Hf0.5Zr0.5O2 in space group Pca2₁ (No. 29) ((111) growth plane, -3% biaxial strain, disorder represented by a single quasi-random Hf16Zr16O64 supercell) was studied in r²SCAN+rVV10, where its effective coordination number of Hf equals 6.7, its mean bond length at Hf sites equals 2.110 Å, its effective coordination number of Zr equals 6.8, its mean bond length at Zr sites equals 2.123 Å, its effective coordination number of O equals 3.4 and its mean bond length at O sites equals 2.115 Å.
Within r²SCAN+rVV10, O-deficient orthorhombic Pca2_1 HfO2 with uncompensated vacancies on 3.12% of the O sites ((111) film under -2% biaxial epitaxial strain, Hf32O62 cell) is found to have an effective coordination number of Hf of 6.6, a mean bond length at Hf sites of 2.114 Å, an effective coordination number of O of 3.4 and a mean bond length at O sites of 2.113 Å.
Within r²SCAN+rVV10, a (110) superlattice of rutile TiO2 and HfO2 (2 and 1 cation planes in turn, stress-free, space group P-1) (remark: not checked against measurements; the rutile cell can't hold a distortion that may lower it) is found to have an effective coordination number of Hf of 6, a maximum Hf displacement from the ideal position of 0.00 Å and a maximum O displacement from the ideal position of 0.10 Å.
O-deficient orthorhombic Pca2_1 Hf0.5Zr0.5O2 with uncompensated vacancies on 1.56% of the O sites (lattice-matched to the polar phase's (001) plane under -2% biaxial strain, own minimum-energy orientation, cation disorder from a single Hf16Zr16O63 SQS) was studied in r²SCAN+rVV10, where its effective coordination number of Hf equals 6.8, its mean bond length at Hf sites equals 2.132 Å, its effective coordination number of Zr equals 6.5, its mean bond length at Zr sites equals 2.142 Å, its effective coordination number of O equals 3.4 and its mean bond length at O sites equals 2.135 Å.
Hf-doped SrTiO3 perovskite (1 Hf replacing Ti per 4 f.u.) ((001) epitaxial film at a biaxial misfit strain of -1%, P4 phase) was studied in r²SCAN+rVV10 (remark: not checked against measurements; functionals give different space groups; for one orientation of the dopants), where its effective coordination number of Hf equals 6, its maximum Hf displacement from the ideal position equals 0.02 Å, its average distance from Ti to its bonded neighbors equals 1.947 Å, its shortest Ti–ligand distance equals 1.855 Å, its effective coordination number of Ti equals 5.8 and its maximum Ti displacement from the ideal position equals 0.13 Å.
Hf-doped BaTiO3 perovskite (6 Hf replacing Ti per 8 f.u.) (SG P4mm, 1 SQS cell, unstressed) was studied in r²SCAN+rVV10 (remark: not checked against measurements), where its effective coordination number of Hf equals 6, its maximum Hf displacement from the ideal position equals 0.03 Å, its average distance from Ti to its bonded neighbors equals 1.956 Å, its shortest Ti–ligand distance equals 1.815 Å, its effective coordination number of Ti equals 5.1 and its maximum Ti displacement from the ideal position equals 0.16 Å.
substoichiometric antipolar Pbca Hf0.25Zr0.75O2 missing 6.25% of its oxygen atoms, with the vacancies uncompensated (fully relaxed Zr24Hf8O60 supercell, one special quasi-random structure) was studied in r²SCAN+rVV10, where its effective coordination number of Hf equals 6.8, its mean bond length at Hf sites equals 2.134 Å, its effective coordination number of Zr equals 6.2, its mean bond length at Zr sites equals 2.140 Å, its effective coordination number of O equals 3.4 and its mean bond length at O sites equals 2.137 Å.
polar orthorhombic (Pca21) HfO2 ((111) film at -1% biaxial strain) was studied in r²SCAN+rVV10, where its effective coordination number of Hf equals 6.8, its mean bond length at Hf sites equals 2.125 Å, its effective coordination number of O equals 3.4 and its mean bond length at O sites equals 2.123 Å.
a perovskite (SrHfO3)_8 cell with 1 H inserted interstitially and Al occupying 1 of the Hf positions (lowest-energy config. found, stress σ = 0, s.g. P1) was studied in r²SCAN+rVV10 (remark: not checked against measurements), where its effective coordination number of Hf equals 5.9, its maximum Hf displacement from the ideal position equals 0.09 Å, its average distance from Al to its bonded neighbors equals 1.957 Å, its shortest Al–ligand distance equals 1.921 Å, its effective coordination number of Al equals 6 and its maximum Al displacement from the ideal position equals 0.03 Å.
Within r²SCAN+rVV10, nitrogen-doped polar orthorhombic HfO2 (space group Pca2_1), N on 9.38% of anion sites, compensating V_O on 4.69% of O sites (fully relaxed Hf32O55N6 supercell) is found to have an effective coordination number of Hf of 6.5, a mean bond length at Hf sites of 2.131 Å, an effective coordination number of O of 3.4, a mean bond length at O sites of 2.129 Å, an effective coordination number of N of 3.9 and a mean bond length at N sites of 2.140 Å.
substoichiometric antipolar Pbca Hf0.25Zr0.75O2 missing 4.69% of its oxygen atoms, with the vacancies uncompensated (fully relaxed Zr24Hf8O61 supercell, one special quasi-random structure) was studied in r²SCAN+rVV10, where its effective coordination number of Hf equals 6.9, its mean bond length at Hf sites equals 2.135 Å, its effective coordination number of Zr equals 6.3, its mean bond length at Zr sites equals 2.142 Å, its effective coordination number of O equals 3.4 and its mean bond length at O sites equals 2.139 Å.
Within r²SCAN+rVV10, tetragonal (P42/nmc) HfO2 with N on 3.12% of the anion sites and compensating vacancies on 1.56% of the O sites (clamped to the polar phase's (111) plane at 0% biaxial strain, in its own lowest orientation, Hf32O61N2 cell) (remark: the tetragonal cell is distorted, and is tetragonal only on average) is found to have an effective coordination number of Hf of 6.6, a mean bond length at Hf sites of 2.138 Å, an effective coordination number of O of 3.4, a mean bond length at O sites of 2.139 Å, an effective coordination number of N of 3.9 and a mean bond length at N sites of 2.144 Å.